Simulation summary

Task: estimate the HSE06 hybrid DFT result for a Na interstitial defect in zinc-blende BP (space group F-43m) (in the q = +1 charge state).
Answer: distance from Na to B (the 4 nearest B) 2.08 Å, stretching force constant between Na and B (the 4 nearest B) 8.2 eV/Å², distance from Na to P (the 6 nearest P) 2.37 Å and stretching force constant between Na and P (the 6 nearest P) 7.0 eV/Å²

Task: estimate the HSE06 hybrid DFT result for a Na interstitial defect in c-BAs (in the q = +1 charge state).
Answer: distance from Na to B (the 4 nearest B) 2.18 Å, stretching force constant between Na and B (the 4 nearest B) 6.3 eV/Å², distance from Na to As (the 6 nearest As) 2.49 Å and stretching force constant between Na and As (the 6 nearest As) 5.5 eV/Å²